Computed values

With DFT (PBE), we obtain for a sheet of BiSbTe3 a calculated Eg (direct) of 1.029 eV.
Calculations on Ba2PCl (space group R-3m) (-1.5% biaxial strain in the (10-10) plane) with DFT (PBEsol) yield a calculated Eg (direct) of 0.921 eV.